Calculated properties

- Ta (space group Im-3m), +1% biaxial strain in the (001) plane, other dimensions held: PBEsol bulk resistivity at room temperature 13.4 micro-ohm cm [expt.: unstrained Ta (Im-3m): resistivity = 12.45 μΩ cm (293 K)]
- NbC (space group P63/mmc), on the lattice of NbN: PBEsol bulk resistivity at room temperature 33.4 micro-ohm cm [expt.: unstrained NbC (cubic (A1), Fm-3m): resistivity = 35 μΩ cm]
- Ti$_2$CSn MAX phase, -2% [0001] uniaxial strain: PBEsol bulk resistivity at room temperature 12.9 micro-ohm cm
- AuAg2In (space group P-6m2): PBEsol bulk resistivity at room temperature 6.7 micro-ohm cm